When randomly placed H atoms on C sites in TiC (Fm-3m) (2.9 per 100 lattice sites, or 6% of the C sites) is calculated with DFT-PBEsol, the root-mean-square displacement of the atoms from their lattice sites is 0.05 Å and the largest principal strain against the perfect crystal at equal volume (in any cell, uncertain by up to 2 points) is 0.1 %.
We ran DFT-PBEsol on randomly placed Al atoms on Ir sites in Ir (Fm-3m) (5.8 per 100 lattice sites) and found that its root-mean-square displacement of the atoms from their lattice sites is 0.02 Å and its largest principal strain against the perfect crystal at equal volume (in any cell, uncertain by up to 2 points) is 0.1 %.